{"compound": "LiSeSbS", "space_group": "Pm", "method": "DFT (PBEsol)", "mean distance from the Sb site to its first shell of neighbours [Å]": 2.385}
{"compound": "monoclinic LaSb₂ (lanthanum diantimonide)", "space_group": "P2₁/c", "method": "DFT (PBEsol)", "mean distance from the Sb site to its first shell of neighbours [Å]": 2.930}
{"compound": "monoclinic CaMn₂Sb₂", "space_group": "P2₁/m", "method": "DFT (PBEsol)", "mean distance from the Sb site to its first shell of neighbours [Å]": 2.781}